First-principles data

formula, case, method, remark, result
electron-attachment-induced dissociation of gaseous SiCl into Si⁻ and a neutral chlorine atom, -, B2GP-PLYP-D3(BJ)//ωB97X-D3(BJ), not checked against measurements, minimum energy thermochemically required for the reaction at 0 K 3.08 eV
gaseous ZrCl3(StBu)⁺, "doublet, cation of: (tert-butanethiolato)trichlorozirconium", ωB97X-D3(BJ), -, ZPVE 3.473 eV
bare W(110) surface, "(cyclopentadienyl)tris(dimethylamido)hafnium adsorbed on a full inhibitor layer of hexanethiol (bound by HexSH → C6H13S* + ½ H2; 6.1 per nm²), less one molecule per cell,, A = 1.48 nm² per cell", transition-state theory on optB88-vdW//r2SCAN+rVV10, not checked against measurements; the reference layer relaxed to a lower form; with estimated vibrations, molecular desorption activation energy from the local Arrhenius slope at 250 °C 0.92 eV; log10 of the rate coefficient for molecular desorption in s⁻¹ at 150 °C 8.1; log10 of the rate coefficient for molecular desorption in s⁻¹ at 250 °C 10.2; log10 of the rate coefficient for molecular desorption in s⁻¹ at 350 °C 11.6
gas-phase reaction Al(CH3)3 + Si(OCH3)(OSiH3)3 → Al(OSi(OSiH3)3)(CH3)2 + C2H6, second reactant: a molecular model of a methoxy group; surface modeled: silica, transition-state theory with Eckart tunneling on ωB97M-V//ωB97X-D3(BJ), not checked against measurements, common logarithm of the high-pressure limiting rate coefficient in cm³ molecule⁻¹ s⁻¹ at 100 °C -39.9; common logarithm of the high-pressure limiting rate coefficient in cm³ molecule⁻¹ s⁻¹ at 200 °C -34.8; common logarithm of the high-pressure limiting rate coefficient in cm³ molecule⁻¹ s⁻¹ at 300 °C -31.4; common logarithm of the high-pressure limiting rate coefficient in cm³ molecule⁻¹ s⁻¹ at 400 °C -29.0
a-In-Nb-O with an In:Nb atomic ratio of 5:1, -, DD-RSH-CAM (Thomas-Fermi range), "a learned potential made the glass; not checked against measurements; this method's gaps are too wide, to judge by measurements on In-Ga-Zn oxides; larger cells give narrower gaps", computed Eg with tail states 4.06 eV
"4.5×10²⁰ cm⁻³ Ga-doped SiC (polytype 3C, F-43m, Si-site dopant fraction 0.926%)", "periodic dopants in charge state q = 0, undoped lattice parameters from r2SCAN, w/o SOC", LAK on r2SCAN geometries, the same calculation in HSE06 missed its lab check, computed doping-induced band gap change between the host-like band edges -0.047 eV
"bare WC(0001), ending in W", "HfCl4 adsorbed, 0.88 nm² cell, gas at 10 Pa", transition-state theory on r2SCAN+rVV10, "not checked against measurements; a lower, reacted state exists; the adsorbed molecule has a nearly broken bond", "common logarithm of the fraction of sites occupied by the intact molecule at equilibrium at 250 °C, disregarding reactions 0.0"
pair of neutral Mo and Rh atoms in vacuum, "lowest electronic state found, unrestricted calculation", scalar-relativistic r2SCAN, -, ⟨S**2⟩ at r = 0.7 Å 4.20; ⟨S**2⟩ at r = 0.8 Å 3.82; ⟨S**2⟩ at r = 0.9 Å 3.81; ⟨S**2⟩ at r = 1 Å 3.81; ⟨S**2⟩ at r = 1.1 Å 3.76; ⟨S**2⟩ at r = 1.2 Å 3.76
gas-phase ion-pair formation e⁻ + GeH2(SMe2) → GeH(SMe2)⁺ + H⁻ + e⁻, -, CCSD(T)//ωB97X-D3(BJ), not checked against measurements, minimum energy thermochemically required for the reaction at 0 K 8.53 eV
gaseous WCl(NH2)⁻, "quartet, anion of: amidochlorotungsten", ωB97X-D3(BJ), -, Hirshfeld charge on W -0.32 e; Hirshfeld charge on Cl -0.41 e; Hirshfeld charge of the amido ligand -0.27 e; Hirshfeld spin density on W 2.87; Hirshfeld spin density on Cl 0.08; amido ligand spin population (Hirshfeld) 0.06
V_O in an W(110)/a-Al₂O₃/W(110) stack with 6.2 extra O atoms per nm², "amorphous Al₂O₃ region, 5.4 Å away from the last atomic plane of the electrode at interface 1, bonded to 4×Al, 8.8×10¹³ cm⁻²", LAK, one site in one model; unstable Bader basins, "Bader charge transfer from defect to electrode, in electrons gained by the electrode 0.98"
short-circuited IrO₂(101)/AlN(0001)/IrO₂(101) capacitor with a wurtzite film and O-terminated electrodes, "8 cation planes thick, rutile IrO2 strained to fit the film, single domain, polarized from bottom to top, with one N moved from the film's outermost layer into the electrode at the top interface, one per 50 Å², neutral cell", RPBE on r2SCAN+rVV10 geometries, not checked against measurements; an electrode reconstructed; the vacancy moved or changed its form; the defect is spread over several sites, energy to remove that N from the film and insert it into the electrode -0.79 eV
silicon (Si), "rhodium interstitial, charge 0, spin 1/2, about C2v symmetry, nucleus: Rh with 10 Si at 2.41 to 2.89 Å, part of the defect and with the most spin", r2SCAN on HSE06 geometries, sensitive to the k-mesh, local spin population from Voronoi analysis 0.387 electrons
amorphous InGaZnO₄, "O atom (bonded to 2 Ga and 2 Zn at 1.82 to 2.35 Å), defect-free, melt-quenched sample 5", HSE06 on r2SCAN geometries, "such values missed their lab check; a learned potential made the glass; the sign means little, as η is near 1", C_Q(¹⁷O) -3.09 MHz
amorphous In-Ga-Zn-O (In:Ga:Zn = 2:3:1), "Ga atom (bonded to 4 O; 3.48 Å from the defect) at an O vacancy (charge +2; the missing O was bonded to 1 In and 2 Ga; nearest metals In at 2.1 Å, Ga at 2.3 Å, Ga at 2.5 Å, Ga at 2.6 Å and Ga at 3.5 Å)", LAK on r2SCAN geometries, such values missed their lab check; a learned potential made the glass, C_Q (e²qQ/h) of ⁷¹Ga -23.8 MHz
elementary step NH₂NH* + * → NHNH* + H* on Cu(111), -, harmonic transition-state theory on RPBE//rev-vdW-DF2, -, "log10 of the forward rate constant in s⁻¹ at 200 °C 0.4; log10 of the forward rate constant in s⁻¹ at 300 °C 2.8; log10 of the forward rate constant in s⁻¹ at 400 °C 4.5; log10 kb (s⁻¹ per site, unit coverages) at 300 °C 7.3"